DFT results

formula & space group & system & theory & remark & result \\
\hline
ordered Hg0.5Zn0.5S & Pmc2_1 & - & r²SCAN shifted to the HSE06 gap & - & long-wavelength refractive index 2.52; electronic contribution to the dielectric constant 6.37; RI at 589 nm 2.76; birefringence in the long-wavelength limit 0.059; birefringence at 589 nm 0.154; direct-transition absorption onset at α = 1 × 10⁴ cm⁻¹ 1.71 eV \\
InSn2Bi & R3m & - & r²SCAN+rVV10 & - & bulk resistivity times mean free path along the axis where the product is largest 16.8 ×10⁻¹⁶ Ω m² \\
MgRh3In2 & Cmmm & - & r2SCAN meta-GGA & - & ⟨V_Bader⟩(Mg) 5.3 Å³; ⟨V_Bader⟩(Rh) 20.0 Å³; ⟨V_Bader⟩(In) 14.9 Å³ \\
CaLaY2Se4 & P2/m & - & r²SCAN+rVV10 & - & Bader partial charge averaged over Ca sites 1.42 e; Bader partial charge averaged over La sites 1.50 e; Bader partial charge averaged over Y sites 1.73 e; Bader partial charge averaged over Se sites -1.60 e \\
NaLiBaSn & F-43m & Sn-119 Moessbauer spectrometry & r2SCAN meta-GGA & - & Sn Mössbauer shift δ (w.r.t. CaSnO3 or SnO2) 1.81 mm/s; QS(Sn) 0.00 mm/s \\
KRuInH6 & P312 & - & r2SCAN meta-GGA & - & ab-plane effective electron mass 0.76 m_0; effective mass of electrons along the crystallographic c axis 0.94 m_0 \\
Mn2SnTe4 & Pnma & - & r²SCAN+rVV10 & - & formation energy per atom -0.4 eV atom⁻¹ \\
C30H40N2O2S4 & P-1 & - & r²SCAN+rVV10 & - & nearest-neighbour bond length d(C–H) 1.08 Å; nearest-neighbour bond length d(C–O) 1.23 Å; nearest-neighbour bond length d(C–N) 1.38 Å; nearest-neighbour C–C distance 1.39 Å; nearest-neighbour bond length d(C–S) 1.72 Å \\
Ta4C2PS & P-6m2 & - & r2SCAN meta-GGA & - & N(E_F) 0.32 per eV per atom \\
Mg(BF4)F & C2/c & - & r2SCAN meta-GGA & - & G-modulus 24.8 GPa; Young's modulus of elasticity 59.6 GPa; Poisson coefficient 0.20; density 2.66 g/cc; K 24.7 GPa; universal elastic anisotropy index 2.9 \\
Hf6Zn6O & Fd-3m & - & r2SCAN meta-GGA & - & plasma energy ħω_p 2.08 eV; r.m.s. Fermi speed 1.79 ×10⁵ m/s; ρ·λ 22.6 ×10⁻¹⁶ Ω m² \\
Mg3Rh4Sb & R-3m & - & r2SCAN meta-GGA & - & average interband contribution to Im(ε) in the 800–2500 nm range 29 \\
VSiO3 & C2/c & - & r²SCAN+U & - & G-modulus 79.3 GPa; Young's modulus of elasticity 202 GPa; Poisson coefficient 0.27; density 4.01 g/cc; K 145 GPa; universal elastic anisotropy index 0.30 \\
SrMgPdZn2 & Imm2 & - & r2SCAN meta-GGA & - & unscreened Drude plasma frequency ħω_p 5.38 eV; minimum unscreened ħω_p over polarizations 4.88 eV; lowest bulk plasmon energy 10.32 eV; plasmonic FOM (−Re ε/Im ε) at 633 nm 1.6; solar absorptivity of the opaque material 24 %; T_lum (film thickness 10 nm) 37 % \\
NdMnO4 & I41/amd & - & r²SCAN+U & - & nearest-neighbour bond length d(Mn–O) 1.69 Å; nearest-neighbour bond length d(Nd–O) 2.42 Å \\
RuC4O4 & Ibam & - & r²SCAN+rVV10 & - & computed direct gap E_g^dir 2.49 eV \\
Y2TaB6 & P6/mmm & - & r2SCAN meta-GGA & - & real permittivity ε′ at 633 nm 6.7; imaginary part of the dielectric function at 633 nm 18 \\
PdSbO4 & Cmmm & - & r2SCAN meta-GGA & - & computed fundamental gap including spin–orbit effects 0.00 eV \\
Ti3VAl2 & P-3m1 & - & r2SCAN meta-GGA & - & G-modulus 73.3 GPa; Young's modulus of elasticity 181 GPa; Poisson coefficient 0.24; density 4.30 g/cc; K 115 GPa; universal elastic anisotropy index 0.37 \\
AgAsS2 & Cc & - & r2SCAN meta-GGA & - & Bader partial charge averaged over Ag sites 0.47 e; Bader partial charge averaged over As sites 0.88 e; Bader partial charge averaged over S sites -0.67 e \\
LaZnGeO & P4/nmm & - & r2SCAN meta-GGA & metallic, and in good metals electrons carry most of the heat & B/G 1.92; longitudinal elastic wave velocity (v_l) 4.26 km/s; shear wave velocity 2.36 km/s; average elastic wave velocity v_m 2.63 km/s; T_D 293 K; minimum lattice thermal conductivity 0.70 W m-1 K-1 \\
Nd4FeOS6 & P6_3mc & - & r2SCAN meta-GGA & - & VB effective density of states at room temperature 6.8e+20 per cm³; energy separation to the next valence band of the same spin 0.00 eV; E_VBM − E_VBM(opposite spin) 0.54 eV \\
Pt6CuSn & Fm-3m & Sn-119 Moessbauer spectrometry & r2SCAN meta-GGA & - & Sn Mössbauer shift δ (w.r.t. CaSnO3 or SnO2) 1.44 mm/s; QS(Sn) 0.00 mm/s \\
ZrMoCr & Imma & - & r2SCAN meta-GGA & - & V/N 17 A^3/atom \\